DFT results

At the r2SCAN meta-GGA level, Sc6As2SeS3 (C2/m) shows a mean atomic volume of 19.1 Å³ per atom.